Calculated properties

Compound & Symmetry & System & Theory & Formation energy [eV] \\
\hline
CoAl2O4 & Fd-3m & neutral O vacancy, O-rich & r²SCAN+U+rVV10 & 6.69 \\
Zn3(BO3)2 & P-1 & neutral O vacancy, O-rich & hybrid DFT (HSE06) & 5.11 \\
Sr3MgHfN4 & Pnna & neutral nitrogen-site vacancy, N-rich & r²SCAN+rVV10 & 3.61 \\
Hf3PdPtAuAl2Sb & P3m1 & neutral platinum-site vacancy, Pt-rich & DFT (r2SCAN) & 4.72 \\
BaNd4Os5Si15 & I4 & neutral neodymium-site vacancy, Nd-rich & DFT (r2SCAN) & 5.25 \\
tetragonal YOF & P4/nmm & neutral O vacancy, O-rich & DFT (r2SCAN) & 7.06 \\
LiZr3NiPt2AlSn2 & Imm2 & neutral nickel-site vacancy, Ni-rich & DFT (PBEsol) & 2.72 \\
Ca3LaAsTe2Se & R3m & neutral selenium-site vacancy, Se-rich & r²SCAN+rVV10 & 5.20 \\
Li23Zr12N23 & R3 & neutral N vacancy, N-rich & DFT (r2SCAN) & 4.18 \\
Ca2WTeO8 & P2/c & neutral oxygen-site vacancy, O-rich & DFT (r2SCAN) & 2.13 \\
Mg2NiPt9 & P4/mmm & neutral Mg vacancy, Mg-rich & DFT (r2SCAN) & 3.13 \\
Cs12Ag5CuGeTa5Te5S19 & P1 & neutral silver-site vacancy, Ag-rich & r²SCAN+rVV10 & 1.22 \\
La5Ir2O12 & C2/m & neutral oxygen-site vacancy, O-rich & DFT (r2SCAN) & 3.13 \\
Al32SbN31 & P-43m & neutral nitrogen-site vacancy, N-rich & DFT (r2SCAN) & 5.00 \\
Ag2CuNbTe4 & P-42m & neutral copper-site vacancy, Cu-rich & DFT (r2SCAN) & 1.05 \\
Na2AgSb & Cmcm & neutral silver-site vacancy, Ag-rich & r²SCAN+rVV10 & 1.09 \\
LiSc3Rh8Ga4 & Pm-3m & neutral gallium-site vacancy, Ga-rich & DFT (r2SCAN) & 4.20 \\
calcite-type GaBO3 & - & neutral gallium-site vacancy, Ga-rich & DFT (r2SCAN) & 11.10 \\
monoclinic fergusonite LuNbO4 & - & neutral oxygen-site vacancy, O-rich & DFT (r2SCAN) & 6.08 \\
K8Sr8Sn8HCl39 & P1 & neutral tin-site vacancy, Sn-rich & r²SCAN+rVV10 & 1.12 \\
Cs9Ag3Sb2I6 & R-3m & neutral iodine-site vacancy, I-rich & r²SCAN+rVV10 & 3.66 \\
Pd9Zn3B & P-3m1 & neutral zinc-site vacancy, Zn-rich & DFT (r2SCAN) & 2.46 \\
Lu2WO6 & P321 & neutral oxygen-site vacancy, O-rich & DFT (r2SCAN) & 5.99 \\
InTi3N2 & P63/mmc & neutral indium-site vacancy, In-rich & DFT (r2SCAN) & 1.70 \\